Calculated properties

HSE06 + SOC gives electron transport in AgZn2GaS4 (I-42m) a S at carrier concentration 1e+18 cm⁻³ and T = 600 K of -378 uV/K, a S at carrier concentration 1e+19 cm⁻³ and T = 600 K of -190 uV/K and a S at carrier concentration 1e+20 cm⁻³ and T = 600 K of -60 uV/K.

r2SCAN + SOC predicts that electron transport in AgAlSiO4 (I-4) has a S at carrier concentration 1e+18 cm⁻³ and T = 600 K of -486 uV/K, a S at carrier concentration 1e+19 cm⁻³ and T = 600 K of -290 uV/K and a S at carrier concentration 1e+20 cm⁻³ and T = 600 K of -118 uV/K.

HSE06 + SOC predicts that holes in Ca3B2S6 (C2/c) has a S at carrier concentration 1e+18 cm⁻³ and T = 600 K of 697 uV/K, a S at carrier concentration 1e+19 cm⁻³ and T = 600 K of 498 uV/K, a S at carrier concentration 1e+20 cm⁻³ and T = 600 K of 299 uV/K and a S at carrier concentration 1e+21 cm⁻³ and T = 600 K of 104 uV/K.

HSE06 + SOC gives electron transport in Cu2SiSe2S (Cmc21) a S at carrier concentration 1e+18 cm⁻³ and T = 600 K of -632 uV/K, a S at carrier concentration 1e+19 cm⁻³ and T = 600 K of -435 uV/K, a S at carrier concentration 1e+20 cm⁻³ and T = 600 K of -244 uV/K and a S at carrier concentration 1e+21 cm⁻³ and T = 600 K of -88 uV/K.

r2SCAN + SOC predicts that holes in Mg2Rh5BeB2 (P4/mbm) (remark: The undoped crystal's own electrons and holes change the coefficient by 10 μV/K or more up to 10²¹ per cm³ at 300 K, up to 10²¹ at 600 K and up to 10²¹ at 900 K, and the second set's often at heavier doping and lower temperature too. Those values hang on the overlap, and on giving electrons and holes the same relaxation time. r2SCAN can close a real gap) has a S at carrier concentration 1e+18 cm⁻³ and T = 600 K of 4 uV/K, a S at carrier concentration 1e+19 cm⁻³ and T = 600 K of 4 uV/K, a S at carrier concentration 1e+20 cm⁻³ and T = 600 K of 4 uV/K and a S at carrier concentration 1e+21 cm⁻³ and T = 600 K of 3 uV/K.

HSE06 + SOC gives holes in AuTe2I (Pmma) a S at carrier concentration 1e+18 cm⁻³ and T = 600 K of 14 uV/K, a S at carrier concentration 1e+19 cm⁻³ and T = 600 K of 17 uV/K, a S at carrier concentration 1e+20 cm⁻³ and T = 600 K of 37 uV/K and a S at carrier concentration 1e+21 cm⁻³ and T = 600 K of 33 uV/K.

r2SCAN + SOC gives electrons in Li2B2Se5 (C2/c) a S at carrier concentration 1e+18 cm⁻³ and T = 600 K of -580 uV/K, a S at carrier concentration 1e+19 cm⁻³ and T = 600 K of -382 uV/K, a S at carrier concentration 1e+20 cm⁻³ and T = 600 K of -194 uV/K and a S at carrier concentration 1e+21 cm⁻³ and T = 600 K of -57 uV/K.

r2SCAN + SOC predicts that holes in BaHf(PO4)2 (P-3m1) (remark: The holes are so heavy that they may hop rather than move in bands, which the calculation assumes) has a S at carrier concentration 1e+18 cm⁻³ and T = 600 K of 863 uV/K, a S at carrier concentration 1e+19 cm⁻³ and T = 600 K of 665 uV/K, a S at carrier concentration 1e+20 cm⁻³ and T = 600 K of 466 uV/K and a S at carrier concentration 1e+21 cm⁻³ and T = 600 K of 268 uV/K.

r2SCAN + SOC predicts that hole carriers in Cu3NbSe2S2 (Cmm2) has a S at carrier concentration 1e+18 cm⁻³ and T = 600 K of 675 uV/K, a S at carrier concentration 1e+19 cm⁻³ and T = 600 K of 478 uV/K, a S at carrier concentration 1e+20 cm⁻³ and T = 600 K of 287 uV/K and a S at carrier concentration 1e+21 cm⁻³ and T = 600 K of 126 uV/K.

r2SCAN + SOC predicts that electron transport in MgNi3B2 (P6422) (remark: The undoped crystal's own electrons and holes change the coefficient by 10 μV/K or more up to 10²¹ per cm³ at 300 K, up to 10²¹ at 600 K and up to 10²¹ at 900 K, and the second set's often at heavier doping and lower temperature too. Those values, of which some even have their sign reversed, hang on the overlap, and on giving electrons and holes the same relaxation time. r2SCAN can close a real gap) has a S at carrier concentration 1e+18 cm⁻³ and T = 600 K of 35 uV/K, a S at carrier concentration 1e+19 cm⁻³ and T = 600 K of 34 uV/K, a S at carrier concentration 1e+20 cm⁻³ and T = 600 K of 32 uV/K and a S at carrier concentration 1e+21 cm⁻³ and T = 600 K of 9 uV/K.

r2SCAN + SOC gives holes in rock-salt SnSe (Fm-3m) (remark: The undoped crystal's own electrons and holes change the coefficient by 10 μV/K or more up to 10¹⁸ per cm³ at 300 K, up to 10¹⁹ at 600 K and up to 10²⁰ at 900 K, and the second set's often at heavier doping and lower temperature too. Those values, of which some even have their sign reversed, hang on the gap, and on giving electrons and holes the same relaxation time. r2SCAN usually makes a gap too narrow. HSE06 gives these bands a gap of 0.20 eV) a S at carrier concentration 1e+18 cm⁻³ and T = 600 K of -23 uV/K, a S at carrier concentration 1e+19 cm⁻³ and T = 600 K of 69 uV/K, a S at carrier concentration 1e+20 cm⁻³ and T = 600 K of 169 uV/K and a S at carrier concentration 1e+21 cm⁻³ and T = 600 K of 77 uV/K.

r2SCAN + SOC gives holes in Ca(HF2)2 (Fddd) (remark: The holes are so heavy that they may hop rather than move in bands, which the calculation assumes) a S at carrier concentration 1e+18 cm⁻³ and T = 600 K of 847 uV/K, a S at carrier concentration 1e+19 cm⁻³ and T = 600 K of 649 uV/K, a S at carrier concentration 1e+20 cm⁻³ and T = 600 K of 451 uV/K and a S at carrier concentration 1e+21 cm⁻³ and T = 600 K of 260 uV/K.